Hf₀.₅Zr₀.₅O₂, tetragonal, S.G. P42/nmc, cation sites 6.25% Sc and 3.12% W, fully relaxed Zr₁₅Hf₁₄Sc₂WO₆₄ supercell, one special quasi-random structure
functional: r2SCAN+rVV10
effective coordination number of W: 4.2
mean bond length of W: 1.838 Å
effective coordination number of O: 3.2
mean bond length of O: 2.127 Å

W-substituted HfO₂ in the non-polar orthorhombic Pbcn structure with 12.5% dopant and 6.25% compensating vacancies, both on the cation sublattice, fully relaxed Hf₂₆W₄O₆₄ supercell, one special quasi-random structure
functional: r2SCAN+rVV10
effective coordination number of W: 4.9
mean bond length of W: 1.874 Å
effective coordination number of Hf: 5.7
mean bond length of Hf: 2.072 Å
effective coordination number of O: 2.6
mean bond length of O: 2.032 Å